Simulation summary

Task: estimate the DD-r²SCAN result for interstitial Cu in monoclinic HfO2 [P21/c] (net spin 0 μB at charge +3 and 1 μB at charge +2) (remark: the host also self-traps holes; such barriers missed their lab check, and real ones can be far lower).
Answer: hole capture barrier E_b (classical, CCD, initial charge state q = +2) 0.01 eV and Marcus barrier height for hole trapping at the defect with charge +2 0.01 eV

Q: What does HSE06 give for B_i in 4H-SiC (N↑ − N↓ equivalent to 0 μB at q = +1 and 1 μB at q = 0, higher-lying local minimum at q = +1) (remark: one charge is never the lowest (negative U); such barriers missed their lab check, and real ones can be far lower)?
A: The height of the crossing point above the initial-state minimum in the configuration coordinate diagram, electron capture at q = +1 is 0.49 eV, the E_b (Marcus), electron capture, q = +1 is 0.18 eV and the Marcus barrier height for hole trapping at the defect with charge 0 is 1.18 eV.

Task: estimate the DD-r²SCAN result for C on Si's site next to interstitial H in diamond cubic Si [Fd-3m] (net spin 1 μB at charge 0 and 0 μB at charge -1) (remark: such barriers missed their lab check, and real ones can be far lower).
Answer: height of the crossing point above the initial-state minimum in the configuration coordinate diagram, electron capture at q = 0 0.00 eV and E_b (Marcus), electron capture, q = 0 0.00 eV

Task: estimate the HSE06 result for N_Si in β-Si3N4 (overall spin moment 0 μB when the defect charge is -1, 1 μB when it is -2) (remark: such barriers missed their lab check, and real ones can be far lower).
Answer: height of the crossing point above the initial-state minimum in the configuration coordinate diagram, electron capture at q = -1 1.22 eV, E_b (Marcus), electron capture, q = -1 0.65 eV, hole capture barrier E_b (classical, CCD, initial charge state q = -2) 1.19 eV and Marcus barrier height for hole trapping at the defect with charge -2 0.85 eV

Task: estimate the r2SCAN result for Re_Ga in InGaZnO4 [P2/m, #10] (ordered cation arrangement, net magnetization 2 μB (q = +2), 3 μB (q = +1)) (remark: one charge would lose its carrier to a band; from an extrapolated curve; such barriers missed their lab check, and real ones can be far lower).
Answer: height of the crossing point above the initial-state minimum in the configuration coordinate diagram, electron capture at q = +2 0.39 eV, E_b (Marcus), electron capture, q = +2 0.39 eV, hole capture barrier E_b (classical, CCD, initial charge state q = +1) 0.09 eV and Marcus barrier height for hole trapping at the defect with charge +1 0.11 eV

Task: estimate the r2SCAN result for the As_Si–V_O pair in low quartz (SiO2) (N↑ − N↓ equivalent to 1 μB at q = +2 and 0 μB at q = +1, higher-lying local minimum at q = +1) (remark: it has rearranged away from the named sites; an unsure charge correction; such barriers missed their lab check, and real ones can be far lower).
Answer: hole capture barrier E_b (classical, CCD, initial charge state q = +1) 0.17 eV

Q: What does HISS give for Li_Ga in β-Ga2O3 [C2/m, #12] (gallium site having 6 oxygen neighbours, mean distance 2.00 Å, excess of spin-up over spin-down worth 1 μB at charge -1 and 0 μB at charge -2, charge -1 relaxed to a metastable form) (remark: such barriers missed their lab check, and real ones can be far lower)?
A: The height of the crossing point above the initial-state minimum in the configuration coordinate diagram, electron capture at q = -1 is 0.68 eV and the E_b (Marcus), electron capture, q = -1 is 0.85 eV.

Q: What does HSE06 give for V_Zr in monoclinic ZrO2 [P2_1/c, #14] (overall spin moment 1 μB when the defect charge is -3, 0 μB when it is -4) (remark: one charge is never the lowest (negative U); the carrier changes its orbital on the way; the host also self-traps holes; from an extrapolated curve; such barriers missed their lab check, and real ones can be far lower)?
A: The hole capture barrier E_b (classical, CCD, initial charge state q = -4) is 0.02 eV.

Q: What does DD-r²SCAN give for V_Al in alpha-Al2O3 [R-3c, #167] (overall spin moment 1 μB when the defect charge is -2, 0 μB when it is -3) (remark: from an extrapolated curve; such barriers missed their lab check, and real ones can be far lower)?
A: The hole capture barrier E_b (classical, CCD, initial charge state q = -3) is 0.39 eV.

Q: What does HISS give for W on Ga's site in wurtzite GaN [P63mc] (net spin 0 μB at charge +3 and 1 μB at charge +2) (remark: from an extrapolated curve; such barriers missed their lab check, and real ones can be far lower)?
A: The height of the crossing point above the initial-state minimum in the configuration coordinate diagram, electron capture at q = +3 is 1.06 eV.

Q: What does HSE06 give for N on O's site in wurtzite ZnO [P63mc] (net spin 2 μB at charge +3 and 1 μB at charge +2) (remark: one charge is never the lowest (negative U); from an extrapolated curve; such barriers missed their lab check, and real ones can be far lower)?
A: The height of the crossing point above the initial-state minimum in the configuration coordinate diagram, electron capture at q = +3 is 0.04 eV.

Task: estimate the DD-r²SCAN result for Pt_Hf in HfZrO4 [Pc, #7] (N↑ − N↓ equivalent to 1 μB at q = -1 and 0 μB at q = -2, higher-lying local minimum at q = -2) (remark: one vibration describes it poorly; the host also self-traps holes; such barriers missed their lab check, and real ones can be far lower).
Answer: hole capture barrier E_b (classical, CCD, initial charge state q = -2) 1.83 eV and Marcus barrier height for hole trapping at the defect with charge -2 0.68 eV

Task: estimate the HSE06 result for H_i in hexagonal La2O3 (N↑ − N↓ equivalent to 1 μB at q = 0 and 0 μB at q = -1, higher-lying local minimum at q = 0) (remark: one charge is never the lowest (negative U); the host also self-traps holes; from an extrapolated curve; such barriers missed their lab check, and real ones can be far lower).
Answer: hole capture barrier E_b (classical, CCD, initial charge state q = -1) 0.08 eV

Q: What does HISS give for the Ga_Ge–V_Ge pair in diamond-cubic Ge [Fd-3m, #227] (overall spin moment 0 μB when the defect charge is -1, 1 μB when it is -2) (remark: the spin is unsure; such barriers missed their lab check, and real ones can be far lower)?
A: The height of the crossing point above the initial-state minimum in the configuration coordinate diagram, electron capture at q = -1 is 0.44 eV and the E_b (Marcus), electron capture, q = -1 is 0.73 eV.

Task: estimate the HISS result for Fe_In in bixbyite In2O3 [Ia-3, #206] (6-fold O-coordinated In site, mean distance 2.19 Å, total magnetic moment 4 μB for q = +1 and 5 μB for q = 0) (remark: such barriers missed their lab check, and real ones can be far lower).
Answer: height of the crossing point above the initial-state minimum in the configuration coordinate diagram, electron capture at q = +1 0.35 eV and E_b (Marcus), electron capture, q = +1 0.73 eV

Q: What does HISS give for Ru on Al's site in wurtzite AlN [P63mc] (net spin 2 μB at charge -1 and 3 μB at charge -2) (remark: the spin is unsure; a lower electronic state was found; the carrier changes its orbital on the way; such barriers missed their lab check, and real ones can be far lower)?
A: The height of the crossing point above the initial-state minimum in the configuration coordinate diagram, electron capture at q = -1 is 0.16 eV and the E_b (Marcus), electron capture, q = -1 is 0.14 eV.